Calculated properties

| compound | symmetry | case | experiment | functional | remark | result |
|---|---|---|---|---|---|---|
| MoW2Se6 | P-6m2, hexagonal | - | - | optB88-vdW | - | hole mass (harmonic mean over directions) 0.948 m_e |
| Zn2CuPdLa4 | P-6m2, hexagonal | - | - | rVV10 | - | formation energy -0.32 eV per atom |
| NiSiP2 | R3m, rhombohedral | - | - | DFT-r2SCAN | - | density of states within about 0.4 eV of the Fermi level 0.379 states/eV per atom; energy relative to the P-4m2 order 29.55 meV/atom |
| YSO | P1 | - | - | SevenNet-0 (machine-learned potential) | - | shear modulus (Hill average) 28.93 GPa; Young's modulus (Hill average) 76.86 GPa; highest zone-centre vibration of the computed cell 580.3 cm⁻¹; energy relative to the Cm order with 82% unlike pairs -165.4 meV/atom; Poisson's ratio (Hill average) 0.329; longitudinal speed of sound in a polycrystal 5.203 km/s |
| Cr3MoNbC2 | Cm, monoclinic | +2% uniaxial strain along [001] | - | MGGAC | doubtful: the average over energy may be far from the value at the Fermi level itself, and can even change the other way | density of states within about 0.2 eV of the Fermi level 0.608 states/eV per atom |
| body-centered cubic elemental gallium | Im-3m, cubic | - | - | DFT-HSE06 | - | density of states within about 0.2 eV of the Fermi level 0.340 states/eV per atom; mean Fermi velocity 19.53 10⁵ m/s |
| ZnCdGeSe4 | I-4, tetragonal | -3% biaxial strain in the (001) plane | - | DFT-HSE06 | - | lattice constant a 5.379 Å; lattice constant c 12.21 Å; density 5.326 g/cm³; mean distance to the nearest neighbour 2.417 Å; shortest distance from Ge to its first shell of neighbours 2.362 Å; longest distance from Ge to its first shell of neighbours 2.362 Å |
| KIrS2 | R-3m | - | - | DFT-HSE06 | - | computed band gap 2.32 eV |
| CrLiS2 | C2/m, monoclinic | at 6 GPa | CrLiS2 (P-3m1) at ambient pressure: ordered moment = 2.26 μB (for Cr, powder neutron diffraction) | DFT-PBEsol | - | largest spin moment on one atom 2.446 μB |
| Pd3Cu7 | C2/m | +2.4% uniaxial strain along [001] | - | DFT-PBEsol | - | volume 12.5 Å³ per atom |
| Al8Mo2W | C2/m, monoclinic | - | - | DFT-PBEsol | - | volume 14.8 Å³ per atom |
| CuLi7 | C2/m, monoclinic | - | - | DFT-HSE06 | doubtful: it includes the strain energy of another functional's geometry | energy relative to the Cmmm structure -4.34 meV/atom |
| HfZr3P4 | P-3m1 | - | - | DFT-PBEsol | - | density of states within about 0.4 eV of the Fermi level 0.290 states/eV per atom |
| PbY2Si | Amm2, orthorhombic | - | - | DFT-PBEsol | - | bulk modulus 78 GPa |
| Hg2Cd3S3Se2 | R3m | - | - | PET-OMat-S (machine-learned potential) | without LO-TO splitting | highest zone-center phonon 271 cm⁻¹ |
| V5Ti4 | I4/mmm, tetragonal | - | - | DFT-PBEsol | - | volume 14.5 Å³ per atom |